formula & symmetry & functional & result & expt. \\
\hline
GeO2 & I4/m & r2SCAN meta-GGA & energy above hull (E_hull) 67 meV atom⁻¹; cohesive energy Ec 4.94 eV atom⁻¹; crystallographic density Dx 5.10 g/cc & GeO2 (rutile, P42/mnm): cohesive energy = 340.9 kcal/mol; GeO2 (α, tetragonal, P42/mnm): density = 6.239 g/cm³ (293 K) \\
ZnCuPtSc & F-43m & r2SCAN meta-GGA & C11 154 GPa; C12 129 GPa; C44 54.1 GPa & - \\
Sn2PtLa & Cmcm & r2SCAN meta-GGA & ΔHf -0.95 eV atom⁻¹ & - \\
N2TeS2 & C2/m & r²SCAN+rVV10 & B0 17 GPa & - \\
SnPdNiLaSb & P4/nmm & r2SCAN meta-GGA & imaginary part of the dielectric constant due to interband transitions at 0.5 eV 39; imaginary part of the dielectric constant due to interband transitions at 0.75 eV 31; imaginary part of the dielectric constant due to interband transitions at 1 eV 22; imaginary part of the dielectric constant due to interband transitions at 1.25 eV 15; imaginary part of the dielectric constant due to interband transitions at 1.5 eV 14; imaginary part of the dielectric constant due to interband transitions at 2 eV 12 & - \\
PdY6Se3S2 & C2/m & r2SCAN meta-GGA & unscreened Drude plasma frequency ħω_p 2.60 eV; lowest of the three principal unscreened plasma energies 1.97 eV; lowest bulk plasmon energy 16.56 eV; LSPR quality factor −ε′/ε″ (λ = 633 nm) 0.71; solar absorptance of an opaque sample 47 %; visible light transmission (VLT) through a 10 nm film 61 % & - \\
NiPd2Zn & I4/mmm & r2SCAN meta-GGA & ρλ along the worst axis 10.4 ×10⁻¹⁶ Ω m²; degree of transport spin polarisation 63 % & - \\
Zr2HfCa3As6 & C2/m & r2SCAN meta-GGA & reflectance at 450 nm 27 %; reflectance at 550 nm 41 %; reflectance at 633 nm 47 %; reflectance at 650 nm 47 % & - \\